trigonal PdSTe (P3m1, No. 156) by PBE+D3(BJ) (remark: doubtful) -> mean Fermi velocity 5.207 10⁵ m/s
rhombohedral Li₇Ag₂N₃ (R3̄m, No. 166), +1.8% shear strain between [1-100] and [0001] by DFT (PBE) -> energy relative to the unstrained cell 0.275 meV/atom, shear stress 0.410 GPa
rhombohedral GaAlO₃ (R32, No. 155) by DFT (PBE) -> elastic constant C33 381.3 GPa, elastic constant C44 94.88 GPa, Poisson's ratio (Hill average) 0.280, longitudinal speed of sound in a polycrystal 8.431 km/s, transverse speed of sound in a polycrystal 4.660 km/s, elastic Debye temperature 732.3 K
trigonal H₂CdO₂ (P3̄m1, No. 164) by rev-vdW-DF2 -> elastic constant C33 54.71 GPa, elastic constant C44 18.78 GPa, Poisson's ratio (Hill average) 0.287
cubic CeOSe (F4̄3m, No. 216) by DFT (PBE) (remark: without LO-TO splitting) -> top optical phonon 204 cm⁻¹
HfZr2SiO8 (I-4), at 20 GPa by DFT (PBE) -> lattice constant a 4.869 Å, lattice constant c 10.17 Å, density 7.123 g/cm³, mean distance to the nearest neighbour 1.860 Å, shortest distance from Si to its first shell of neighbours 1.656 Å, longest distance from Si to its first shell of neighbours 1.656 Å
TaCrMoC3 (P3m1), -1% biaxial strain in the (0001) plane by DFT (PBEsol) -> net moment 0.25 μB per atom
hexagonal ScNbSb₂Cl₂ (P6̄m2, No. 187), on the lattice of ScNbAs2Cl2 by DFT (PBE) -> density of states within about 0.2 eV of the Fermi level 0.649 states/eV per atom